* 4H-carborundum [P6<sub>3</sub>mc, no. 186], migration of the Ru interstitial, path: the lowest for long-range travel within one plane, charge +2: DFT (r2SCAN) (remark: a rival form or path lies close; not checked against measurements) migration energy E<sub>m</sub> at ΔV/V<sub>0</sub> = -1.5% (hydrostatic) 3.434 eV, migration energy E<sub>m</sub> at ΔV/V<sub>0</sub> = +1.5% (hydrostatic) 3.190 eV, diffusion barrier at -2% equibiaxial strain in the (001) plane 3.421 eV, diffusion barrier at +2% equibiaxial strain in the (001) plane 3.073 eV, E<sub>m</sub> under [100] uniaxial stress at -1% strain (most favourable orientation) 3.298 eV, E<sub>m</sub> under [100] uniaxial stress at +1% strain (most favourable orientation) 3.241 eV